Simulation summary

According to HSE06, AlGaNp [No. 194] has a density of states within about 0.4 eV of the Fermi level of 0.494 states/eV per atom, a spin polarisation near the Fermi level of 18.05 % and a largest spin moment on one atom of 3.765 μB.